{"formula": "monoclinic HfO2", "sg": "P21/c", "case": "S on O's site, on the O site with 3 Hf neighbours at a mean 2.08 Å, net spin 0 μB at charge +4 and 1 μB at charge +3, in a metastable form at charge +3", "xc": "DD-r²SCAN", "remark": "it has rearranged away from the named sites; the same atoms are lower as another defect; a lower electronic state was found; one charge is never the lowest (negative U); such values missed their lab check", "relaxation energy (charge +4, from the geometry of charge +3) [eV]": 2.76, "Huang Rhys factor (charge +4, from the geometry of charge +3)": 45, "effective phonon energy (charge +4, along the +4/+3 configuration coordinate) [meV]": 60, "relaxation energy (charge +3, from the geometry of charge +4) [eV]": 1.96, "Huang Rhys factor (charge +3, from the geometry of charge +4)": 82, "effective phonon energy (charge +3, along the +4/+3 configuration coordinate) [meV]": 21}
{"formula": "O(2×2)/Ru(0001) surface with hcp-site O at 1/4 ML coverage", "case": "N atom (bonded to O, and to Ru of the surface) of intact adsorbed NO, coverage 0.99 per nm²", "xc": "RPBE ΔSCF on r²SCAN+rVV10 geometries", "core-level N 1s binding energy (from the Fermi level, calibrated to one measured line) [eV]": 400.19}
{"formula": "bare Si(100) p(2×2) surface with tilted dimers", "case": "surface Si atom (bonded to 3 Si, and to Si of the adsorbate; 0.4 Å below the adsorbate-free surface's top heavy atom) beside reacted SiI4 (split into I2Si (on Si) and 2 × I (on Si)), coverage 0.85 per nm²", "xc": "HSE06 ΔSCF on r²SCAN+rVV10 geometries", "remark": "its lab check passed, but had no case like this; other products may be lower", "core-level Si 2p3/2 binding energy (from the vacuum level of the adsorbate-free surface, calibrated to one measured line) [eV]": 104.16, "core-level Si 2p3/2 binding-energy shift (relative to the substrate's own line) [eV]": -0.13}
{"formula": "decomposition of adsorbed Al(N(CH₃)₂)2(Me-amd) to adsorbed Al(N(CH₃)₂)(Me-amd) and N(CH₃)₂ on the (110) surface of IrAl terminated by aluminum and iridium", "case": "Me-amd: N,N'-dimethylacetamidinate", "xc": "optB88-vdW//rev-vdW-DF2", "remark": "the same calculation in rev-vdW-DF2 missed its lab check", "activation barrier from the adsorbed reactant [eV]": 1.02, "energy of the transition state relative to the gas-phase reactant [eV]": -2.00}
{"formula": "N at the Σ11 (113)[1-10] symmetric tilt grain boundary in fcc Rh", "case": "1.19 solute atoms per nm²", "xc": "r2SCAN meta-GGA", "remark": "this method missed its lab check", "segregation energy from its most stable site in bulk Rh (negative if bound) (most stable site) [eV]": -0.52}
{"formula": "low-density a-InGaZnO₄ (ρ = 4.75 g/cm³)", "case": "Ga atom (bonded to 4 O; 3.69 Å from the defect) at an O vacancy (charge +2; the missing O was bonded to 1 Ga and 2 Zn; nearest metals Ga at 2.5 Å, Zn at 2.8 Å, Zn at 2.9 Å, In at 3.0 Å and Ga at 3.7 Å)", "xc": "HSE06 on r²SCAN geometries", "remark": "such values missed their lab check; a learned potential made the glass", "quadrupole coupling C_Q of ⁷¹Ga [MHz]": -20.3}
{"formula": "the reaction CH3C(O)CC(CH3)O* → CH3CCC(CH3)O* + O* on Ru/Si-terminated CsCl-type RuSi(110)", "xc": "harmonic transition-state theory on rev-vdW-DF2", "remark": "this method missed its lab check on barriers", "log10 of the forward rate constant in s⁻¹ (200 °C)": 2.1, "log10 of the forward rate constant in s⁻¹ (300 °C)": 3.8, "log10 of the forward rate constant in s⁻¹ (400 °C)": 5.1, "log10 of the backward rate constant in s⁻¹ (300 °C, per site at unit coverages)": 3.3}
{"formula": "clean wurtzite ZnO(101̄0)", "case": "N atom (in C2H6N; bonded to 2 C, and to Zn of the surface) of the adsorbed product of the step Hf(NMe2)4 → Hf(NMe2)3* + NMe2*, coverage 0.75 per nm²", "xc": "HSE06 ΔSCF on r²SCAN+rVV10 geometries", "remark": "not checked against measurements; the product may have lower forms", "core-level N 1s binding-energy shift (relative to N bonded to 2 C and Hf in gaseous Hf(NMe2)4) [eV]": -0.77}
{"formula": "bare Mo(110) surface", "case": "reaction MoO2Cl2 → MoO2Cl2* (between the inhibitors) at a full inhibitor layer of hexafluoroacetylacetone (enol) (bound by Hhfac → C5HO2F6* + ½ H2; 2.6 per nm²), 1.54 nm² cell", "xc": "optB88-vdW//r²SCAN+rVV10", "remark": "not checked against measurements; the inhibitors move aside, over an unknown barrier; the top may be a constrained point on the way into the layer", "transition-state energy (relative to the separated reactants) [eV]": 0.68, "activation barrier (from the adsorbed state) [eV]": 1.13}
{"formula": "2H-molybdenum ditelluride", "sg": "P6₃/mmc, No. 194", "case": "interstitial Si", "xc": "DD-RSH-CAM", "distance from the Si atom to its nearest neighbour, Mo (charge 0) [Å]": 2.34}
{"formula": "amorphous InGaZnO_x (In/Ga/Zn molar ratio 2/1/1)", "case": "O atom (bonded to 4 In at 2.10 to 2.38 Å), defect-free, quenched sample 1", "xc": "r2SCAN meta-GGA", "remark": "such values missed their lab check; a learned potential made the glass; the sign means little, as η is near 1", "quadrupole coupling C_Q of ¹⁷O [MHz]": -1.46, "field-gradient asymmetry η": 0.95}
{"formula": "hydrolytic cleavage of the germanium–silicon bond of the SiGe model compound GeH₃-SiH₃ by H2O in an aqueous medium", "case": "3 further explicit waters, in pure water, direct path with no adduct", "xc": "LC-ωPBE-D3(BJ)/SMD//B3LYP-D4", "remark": "this method missed its lab check; the change with temperature is unreliable; ωB97M-V's barriers for Ge and SiGe are far above those from measured etch rates", "log10 of the Eyring rate per bond in s⁻¹ (80 °C, in pure water)": -18.9, "log10 of the Eyring rate per bond in s⁻¹ (160 °C, in pure water)": -14.2}
{"formula": "In₂O₃ in the amorphous phase", "case": "O atom (bonded to 3 In at 2.08 to 2.10 Å), defect-free, quenched sample 1", "xc": "LAK on r²SCAN geometries", "remark": "such values missed their lab check; a learned potential made the glass", "quadrupole coupling C_Q of ¹⁷O [MHz]": -2.04}
{"formula": "freestanding (001)-oriented antipolar Pbca Hf₀.₅Zr₀.₅O₂ thin film with a thickness of 6 cation layers", "case": "indexed on a 10.0 × 5.2 × 5.1 Å cell, Hf and Zr in alternate planes, at -3% biaxial strain, bare", "xc": "r²SCAN+rVV10", "remark": "not checked against measurements", "mean cation Bader charge in cation layer 1 (counted from the surface, mean of both faces) [e]": 2.58, "mean cation Bader charge in cation layer 2 (counted from the surface, mean of both faces) [e]": 2.66, "mean cation Bader charge in cation layer 3 (counted from the surface, mean of both faces) [e]": 2.66}
{"formula": "TiO₂ (rutile)", "case": "(001) film at +3% biaxial strain, space group I-4, the ideal rutile cell's axes a ≤ b", "xc": "r²SCAN+rVV10", "remark": "not checked against measurements; from finite fields, so perhaps 2-3% low", "optical permittivity along a": 5.78, "optical permittivity along b": 5.78, "optical permittivity along c": 7.39}
{"formula": "amorphous Al₂O₃ with 7.2 OH per 100 Å² of surface", "case": "reaction [C4H7O2]* + MoCl5 → Cl* + [C4H7O2]MoCl4* at a full inhibitor layer of butanoic acid (bound by nPrCOOH + OH* → C4H7O2* + H2O; 4.5 per nm²), less one molecule per cell,, 1.11 nm² cell, gas at 10 Pa", "xc": "transition-state theory on HSE06-D3(BJ)//r²SCAN+rVV10", "remark": "not checked against measurements; an unconfirmed saddle; its electronic state is in doubt; one patch of a glass that a learned potential made; the reference layer relaxed to a lower form; the slab has a lower form; with estimated vibrations", "log10 of the rate constant of the reaction from the adsorbed state in s⁻¹ (400 °C)": -3.8}
{"formula": "TiO₂ (rutile)", "case": "(100) film strained 25% of the way to the lattice of WO2, space group Pnnm, the ideal rutile cell's axes", "xc": "PBEsol on r²SCAN+rVV10 geometries", "remark": "not checked against measurements", "mean Born effective charge of Ti along a [e]": 6.07, "mean Born effective charge of Ti along b [e]": 6.26, "mean Born effective charge of Ti along c [e]": 7.68, "mean Born effective charge of O along a [e]": -3.03, "mean Born effective charge of O along b [e]": -3.13, "mean Born effective charge of O along c [e]": -3.84}
{"formula": "breaking of the Si-N bond by F⁻(aq) in silicon nitride modeled as the cluster Si(OH)₃-NHSi(OH)₃", "case": "3 further explicit waters, etchant at 1 mol/L, associative path", "xc": "LC-ωPBE-D3(BJ)/SMD//B3LYP-D4", "remark": "this method missed its lab check", "Gibbs energy of the product complex relative to the separated reactants (25 °C) [kJ/mol]": -5.2}
{"formula": "H interstitial in amorphous In-Zn-O (In:Zn = 1:5)", "case": "150-atom sample no. 5, Fermi level at the conduction band minimum, against ½H2", "xc": "HSE06 hybrid DFT", "remark": "a learned potential made the glass; the activation energy is too high, to judge by measurements", "lowest formation energy plus long-range migration barrier (charge +1) [eV]": 0.23}
{"formula": "GaN(0001) with 75% of the surface Ga atoms terminated by OH and 25% by H₂O, after replacement of 2.9 OH/nm² with Br", "case": "removal of one surface atom as GaBr3(g), 1.05 nm² cell", "xc": "HSE06//r²SCAN+rVV10", "remark": "not checked against measurements; a rebuilt layer, which a real surface needn't reach; an upper bound; the polar slab has an unscreened field; the starting surface has a lower form", "removal energy (at the easiest site found, with any ligands taken from the surface) [eV]": 4.55}
{"formula": "anion dissociation (SiOBr₂⁻ → SiBr₂⁻ + O, gas phase)", "xc": "ωB97M-V//ωB97X-D3(BJ)", "remark": "not checked against measurements", "dissociation energy at 0 K [eV]": 5.95}
{"formula": "B1 MgO with 2 substitutional Be on the Mg sublattice per 16-formula-unit supercell", "case": "lowest arrangement found, stress-free, space group Cc, pseudocubic axes a ≤ b ≤ c", "xc": "DFT (PBEsol)", "remark": "not checked against measurements", "lattice constant a [Å]": 4.174, "lattice constant b [Å]": 4.186, "lattice constant c [Å]": 4.214, "volume per formula unit [Å³]": 18.41, "largest deviation of a cell angle from 90° [degrees]": 0.5}
{"formula": "O vacancy near where SiO₂ meets the (11̄00) face of 4H-SiC", "case": "1.2 Å into the amorphous SiO2 from interface 2, at a site bonded to 2 Si", "xc": "HSE06 hybrid DFT", "remark": "one site in one model", "net spin moment (charge state +1) [μB]": 1, "shortest distance across the vacancy, Si-Si (charge state +1) [Å]": 3.05, "largest Hirshfeld spin of one atom, on Si (charge state +1) [μB]": 0.32}
{"formula": "alpha-quartz SiO2", "sg": "P3221", "case": "interstitial Ir, net spin 0 μB at charge -1 and 1 μB at charge -2, in a metastable form at charge -1", "xc": "HSE06 + one-dimensional multiphonon theory", "remark": "the repulsion is overstated; such values missed their lab check badly, and real capture can be far faster", "direct multiphonon capture cross-section at 300 K (electron capture at charge -1) [cm²]": 4.3e-19, "direct multiphonon capture cross-section at 150 K (electron capture at charge -1) [cm²]": 2.2e-20, "direct multiphonon capture cross-section at 450 K (electron capture at charge -1) [cm²]": 1.6e-18, "direct multiphonon capture coefficient at 300 K (electron capture at charge -1) [cm³/s]": 7.2e-12, "activation energy of the capture cross-section near 300 K (electron capture at charge -1) [eV]": 0.09}